At the PET-OMat-S (machine-learned potential) level, Rb2Zn2AsSb (space group P-6m2) shows an E$_f$ of -0.4 eV per atom.
According to r2SCAN+D3(BJ), Ba2SH2 (space group P-3m1) (at 4.5 GPa) has a calculated direct gap E$_g$,dir of 2.485 eV.
At the N12-SX level, TaWSe$_2$Te$_2$ (space group P3m1, trigonal) shows a calculated bandgap of 0.0 eV.
At the vdW-DF2 level, the La-Pt-Sn compound LaPt$_2$Sn (space group R-3m, rhombohedral) shows an E$_f$ of -0.9 eV per atom.
According to N12, Ga$_4$Al$_2$N$_4$SbP (space group Cm, monoclinic) has a V/N of 14 A^3/atom.
According to r2SCAN, MnZnSi (manganese zinc silicide) (space group P4/nmm, tetragonal) (remark: not the ground state; without LO-TO splitting) has a maximum zone-center phonon frequency (no LO-TO splitting) of 353 cm^-1.
At the vdW-DF2 level, Nb6Pt3CuNi2 (space group C2/m) shows a V/N of 17 A^3/atom.
According to r2SCAN, post-perovskite calcium ruthenium trioxide has a VRH shear modulus G of 91.69 GPa, a polycrystalline Young's modulus (Hill) of 235.4 GPa, a highest zone-center phonon frequency of the computed cell of 645.9 cm^-1, an isotropic Poisson ratio (VRH) of 0.284, a longitudinal wave speed c$_L$ in a polycrystal of 7.337 km/s and a shear sound speed (polycrystalline) of 4.030 km/s.